DFT results

According to r²SCANh, cubic RuSn (P2₁3) has a volume of 16.9 Å³/atom.